monoclinic hafnium oxide, Cu–La defect pair (Cuᵢ–La_Hf), charge 0, atom: Cu with 5 O at 1.96 to 2.49 Å and 3 Hf at 2.50 to 2.79 Å, part of the defect / HSE06 ΔSCF on r2SCAN geometries (remark: such values missed their lab check, which had only other elements) / ΔEB(Cu 2p) relative to Cu_Hf (q = -3): 2.91 eV